Computed values

Sb substituting for Si at the coincidence interface of Si-terminated CoSi2(111) with two sheets of graphene (one solute atom per 1.10 nm², matched at 3:7 surface cells, rotated by 10.9°, graphene strained by 0.1% and 0.1%) was studied in rev-vdW-DF2 (remark: not checked against measurements; an idealized interface, with no sites tried inside the graphene), where its ΔE_seg for the lowest-energy segregation site, bulk CoSi2 substitutional reference (negative = attractive) equals -2.05 eV.
Within HSE06 ΔSCF on r²SCAN+rVV10 geometries, a surface Ga atom (bonded to 4 O; 4.7 Å below the adsorbate-free surface's top heavy atom) beside the adsorbed product of the step O-H* + O-AlMeCl* → (O)2AlCl* + CH4 (earlier: AlMe2Cl monomer binds at O-H and loses Me as CH4) on a-InGaZnO4 functionalized with OH at 6.9 groups/nm² (coverage 0.86 per nm²) (remark: its lab check passed, but had no case like this; one small patch, and a learned potential made the glass; the surface is metastable, as it has a lower form; its calibration, in a metal, may not carry over; the product may have lower forms) is found to have an EB(Ga 2p3/2) (adsorbate-free surface E_vac = 0, calibrated to one experimental line) of 1121.64 eV.
Within transition-state theory on RPBE with r²SCAN+rVV10's prefactor, a single Ti adatom at a B step (with a triangular microfacet) of Cu(111) (remark: the same calculation in r2SCAN+rVV10 missed its lab check on barriers; the prefactor is assumed, and may be tenfold off; only a scale, as the barrier is under 3 kT) is found to have an exchange rate per path for step descent at 100 °C of 1.5e+11 s⁻¹, an exchange rate per path for step descent at 250 °C of 3e+11 s⁻¹ and an exchange rate per path for step descent at 400 °C of 4.5e+11 s⁻¹.
Within HSE06, Pt on Sn's site in rutile SnO2 in P42/mnm (charge +1, spin 1/2, about D2h symmetry, nucleus: Sn with 6 O at 2.06 to 2.07 Å, 5.87 Å from the atom with the most spin, mean of 4 alike) is found to have a site spin magnetisation (Voronoi-cell integration) of 0.000 electrons.